Simulation summary

LAK gives BiGaTe₃ (R3m, no. 160) a density of states within about 0.2 eV of the Fermi level of 0.582 states/eV per atom.
r2SCAN predicts that Mg₆MnAs₂ (P6̄2m, no. 189) has a density of states within about 0.2 eV of the Fermi level of 0.380 states/eV per atom, a spin polarisation near the Fermi level of -78.81 % and a largest spin moment on one atom of 4.032 μB.
LDA gives CuZnAs (P63mc) (-3% biaxial strain in the (11-20) plane) a density of states within about 0.2 eV of the Fermi level of 0.060 states/eV per atom.
r2SCAN predicts that Cu3GaTe4 (I-42m) (on the lattice of Ag3GaTe4) has a density of states within about 0.2 eV of the Fermi level of 0.760 states/eV per atom, a shear modulus (Hill average) of 15.33 GPa, a Young's modulus (Hill average) of 37.61 GPa, an elastic constant C11 of 36.56 GPa, an elastic constant C12 of 16.05 GPa and an elastic constant C13 of 15.79 GPa.
r2SCAN+D4 gives GaS (Fm-3m) a density of states within about 0.2 eV of the Fermi level of 0.400 states/eV per atom and a mean Fermi velocity of 8.787 10⁵ m/s.
r2SCAN gives Pd₃Cu₂In₂ (R3̄m, no. 166) (+1% equibiaxial strain in (0001), other strain components zero) a density of states within about 0.2 eV of the Fermi level of 0.345 states/eV per atom, an energy relative to the unstrained cell of 2.910 meV/atom and a mean in-plane stress, positive in tension of 2.869 GPa.
r2SCAN+SOC gives Ta₂Si (I4/mcm, no. 140) (-1.6% [100] uniaxial strain) a density of states within about 0.2 eV of the Fermi level of 0.400 states/eV per atom.
PBEsol gives UCoGe (P63/mmc) a density of states within about 0.2 eV of the Fermi level of 1.472 states/eV per atom, a spin polarisation near the Fermi level of 53.15 % and a largest spin moment on one atom of 1.163 μB.